formula	symmetry	case	method	result
Ca4N2HI	R-3m	-	r2SCAN	electron effective mass 0.77 m_e
Ni5GeAl	P4/mmm	-	TM	volume 11.9 Å³/atom
Rb4PdPtSe4	C2/m	-	r2SCAN	highest zone-centre vibration of the computed cell 229.1 cm⁻¹; energy of mixing from Rb2PdSe2 and Rb2PtSe2 in the Immm structure 1.746 meV/atom
TaRu2In	Fm-3m	on the lattice of TaRu2Al	LDA	density of states within about 0.2 eV of the Fermi level 0.123 states/eV per atom